Q: What does DFT (r2SCAN) give for a (010) slab of CdHg2Zn2Se5 in Imm2 (film thickness 8.3 Å)?
A: The VBM depth below vacuum is 5.63 eV.

Task: estimate the DFT (r2SCAN) result for the neutral V_S defect (site 2 of 3) in a sheet of ZnPS3 (supercell of 30 atoms) (remark: doubtful).
Answer: VBM depth below vacuum 6.67 eV